First-principles data

1. BiGaS3 in Ama2: r2SCAN+rVV10 and r2SCAN strongest infrared line 153 cm-1, strongest infrared line's intensity 611 km/mol, total infrared intensity 2172 km/mol, highest polar longitudinal frequency 399 cm-1
2. CrB₂O₆ in Ibam, No. 72: r2SCAN strongest infrared line 373 cm-1, strongest infrared line's intensity 2805 km/mol, total infrared intensity 13197 km/mol, highest polar longitudinal frequency 1353 cm-1
3. InYSe₂ in R3̄m, No. 166: r2SCAN+rVV10 and r2SCAN strongest infrared line 150 cm-1, strongest infrared line's intensity 785 km/mol, total infrared intensity 1333 km/mol, highest polar longitudinal frequency 230 cm-1
4. ZrMnRbF₇ in Cmcm, No. 63: r2SCAN+U and HSE06 strongest infrared line 481 cm-1, strongest infrared line's intensity 721 km/mol, total infrared intensity 3008 km/mol, highest polar longitudinal frequency 601 cm-1
5. InGa7N8 in Cm: r2SCAN strongest infrared line 514 cm-1, strongest infrared line's intensity 4838 km/mol, total infrared intensity 14636 km/mol, highest polar longitudinal frequency 725 cm-1
6. CaZnTe₂O₆ in C2/c, No. 15: r2SCAN+rVV10 and r2SCAN strongest infrared line 684 cm-1, strongest infrared line's intensity 1794 km/mol, total infrared intensity 5821 km/mol, highest polar longitudinal frequency 812 cm-1
7. AlFeCoO₄ in P4₁22, No. 91: r2SCAN+U and HSE06 strongest infrared line 375 cm-1, strongest infrared line's intensity 942 km/mol, total infrared intensity 5422 km/mol, highest polar longitudinal frequency 737 cm-1
8. 6H-MoCr₂Ba₃O₉: r2SCAN+U and HSE06 strongest infrared line 369 cm-1, strongest infrared line's intensity 4839 km/mol, total infrared intensity 17696 km/mol, highest polar longitudinal frequency 724 cm-1
9. Ni₄SrO₈ in R3̄m, No. 166: PBEsol+U strongest infrared line 541 cm-1, strongest infrared line's intensity 2523 km/mol, total infrared intensity 6510 km/mol, highest polar longitudinal frequency 658 cm-1
10. Rb2PtSe2 in Immm: r2SCAN+rVV10 and r2SCAN strongest infrared line 215 cm-1, strongest infrared line's intensity 137 km/mol, total infrared intensity 308 km/mol, highest polar longitudinal frequency 230 cm-1
11. NaNpO2(CO3) in Pmn21: r2SCAN and HSE06 strongest infrared line 1507 cm-1, strongest infrared line's intensity 2070 km/mol, total infrared intensity 5197 km/mol, highest polar longitudinal frequency 1616 cm-1
12. TaY₂LaO₇ in Cmcm, No. 63: r2SCAN strongest infrared line 339 cm-1, strongest infrared line's intensity 2056 km/mol, total infrared intensity 12507 km/mol, highest polar longitudinal frequency 708 cm-1
13. GaBa₃O₄F in I4/mcm, No. 140: r2SCAN strongest infrared line 568 cm-1, strongest infrared line's intensity 945 km/mol, total infrared intensity 5097 km/mol, highest polar longitudinal frequency 645 cm-1
14. VAgOF₄ in P2₁/c, No. 14: r2SCAN strongest infrared line 641 cm-1, strongest infrared line's intensity 570 km/mol, total infrared intensity 2670 km/mol, highest polar longitudinal frequency 1010 cm-1
15. Co₄Cu₃LaO₁₂ in Im3̄, No. 204: r2SCAN+U strongest infrared line 600 cm-1, strongest infrared line's intensity 4491 km/mol, total infrared intensity 8422 km/mol, highest polar longitudinal frequency 688 cm-1
16. GaAlP2 in I-42d: r2SCAN strongest infrared line 434 cm-1, strongest infrared line's intensity 747 km/mol, total infrared intensity 1654 km/mol, highest polar longitudinal frequency 476 cm-1
17. Al₄NiZnO₈ in R3m, No. 160: r2SCAN+U and HSE06 strongest infrared line 488 cm-1, strongest infrared line's intensity 3203 km/mol, total infrared intensity 10051 km/mol, highest polar longitudinal frequency 837 cm-1
18. RbFeS₂O₈ in P3̄, No. 147: r2SCAN+U and HSE06 strongest infrared line 1030 cm-1, strongest infrared line's intensity 5768 km/mol, total infrared intensity 9979 km/mol, highest polar longitudinal frequency 1275 cm-1
19. ZnRb₂P₂Se₆ in P1̄, No. 2: r2SCAN+rVV10 and r2SCAN strongest infrared line 435 cm-1, strongest infrared line's intensity 362 km/mol, total infrared intensity 1431 km/mol, highest polar longitudinal frequency 496 cm-1
20. Ga4As3P in P-43m: r2SCAN strongest infrared line 342 cm-1, strongest infrared line's intensity 896 km/mol, total infrared intensity 1809 km/mol, highest polar longitudinal frequency 355 cm-1
21. GaIrTiMg in F4̄3m, No. 216: r2SCAN strongest infrared line 154 cm-1, strongest infrared line's intensity 1151 km/mol, total infrared intensity 1589 km/mol, highest polar longitudinal frequency 342 cm-1
22. double perovskite Ba2NiMoO6 in Fm-3m: PBEsol+U strongest infrared line 566 cm-1, strongest infrared line's intensity 4510 km/mol, total infrared intensity 11366 km/mol, highest polar longitudinal frequency 705 cm-1
23. Sm₂GeB₂O₈ in Pbcn, No. 60: r2SCAN strongest infrared line 812 cm-1, strongest infrared line's intensity 1854 km/mol, total infrared intensity 10667 km/mol, highest polar longitudinal frequency 1149 cm-1
24. BiCdSe2I in C2/m: r2SCAN+rVV10 and r2SCAN strongest infrared line 81 cm-1, strongest infrared line's intensity 574 km/mol, total infrared intensity 1281 km/mol, highest polar longitudinal frequency 198 cm-1
25. NiSnP₂O₈ in P2₁/m, No. 11: r2SCAN+U and HSE06 strongest infrared line 871 cm-1, strongest infrared line's intensity 1459 km/mol, total infrared intensity 8283 km/mol, highest polar longitudinal frequency 1285 cm-1
26. PdCs₂Cl₄ in P4/mmm, No. 123: r2SCAN+rVV10 and r2SCAN strongest infrared line 315 cm-1, strongest infrared line's intensity 180 km/mol, total infrared intensity 360 km/mol, highest polar longitudinal frequency 326 cm-1
27. spinel Cr₂CdS₄: r2SCAN and HSE06 strongest infrared line 312 cm-1, strongest infrared line's intensity 1392 km/mol, total infrared intensity 1943 km/mol, highest polar longitudinal frequency 384 cm-1
28. Sc₄Y₃LaO₁₂ in Pm, No. 6: r2SCAN strongest infrared line 379 cm-1, strongest infrared line's intensity 2525 km/mol, total infrared intensity 21473 km/mol, highest polar longitudinal frequency 695 cm-1
29. ScCuS₂ in C2/m, No. 12: r2SCAN strongest infrared line 234 cm-1, strongest infrared line's intensity 812 km/mol, total infrared intensity 2044 km/mol, highest polar longitudinal frequency 376 cm-1
30. Bi3SbTe6 in R-3m: r2SCAN+rVV10 and r2SCAN strongest infrared line 70 cm-1, strongest infrared line's intensity 3069 km/mol, total infrared intensity 5649 km/mol, highest polar longitudinal frequency 150 cm-1
31. MgP₂O₆ in C2/c, No. 15: r2SCAN strongest infrared line 887 cm-1, strongest infrared line's intensity 1479 km/mol, total infrared intensity 6561 km/mol, highest polar longitudinal frequency 1353 cm-1
32. Sr(OH)I in Pnma: r2SCAN strongest infrared line 551 cm-1, strongest infrared line's intensity 366 km/mol, total infrared intensity 1296 km/mol, highest polar longitudinal frequency 3773 cm-1